Calculated properties

We ran r2SCAN+rVV10 on Cs4GaBr7 (C2) and found that its electric field gradient (EFG) Vzz at gallium nuclei is 9.70 ×10²¹ V/m², its EFG asymmetry (Ga) is 0.27, its modulus of the gallium nuclear quadrupole coupling e²Qq/h is 40.1 MHz and its highest Ga NQR frequency is 20.3 MHz.
We ran r2SCAN on Na4Cd3PaO8 (R-3m) and found that its average QTAIM charge of Na is 0.87 e, its average QTAIM charge of Cd is 1.26 e, its average QTAIM charge of Pa is 2.84 e and its average QTAIM charge of O is -1.26 e.
When PuWN3 (R3c) is calculated with r2SCAN, the Pu-site μ_spin magnitude (incl. SOC) is 4.11 μ_B and the total spin moment M_spin with spin–orbit coupling (SOC) is 4.80 μB per formula unit.
We ran r2SCAN+rVV10 on La2MgCoSb (P4/mmm) and found that its product of resistivity and electron mean free path along the least favourable axis is 27.8 ×10⁻¹⁶ Ω m².